Crystal, Symmetry, Theory, n-type DOS effective mass [mₑ], Conduction band effective density of states Nc at 300 K [cm⁻³], Energy separation between the two lowest conduction bands [eV], mh* [mₑ], "m*_DOS,h [mₑ]", 300 K effective density of valence-band states NV [cm⁻³]
HfSnO4, #65, r2SCAN, 0.37, 5.5e+18, 1.96, 1.8, 1.8, 6e+19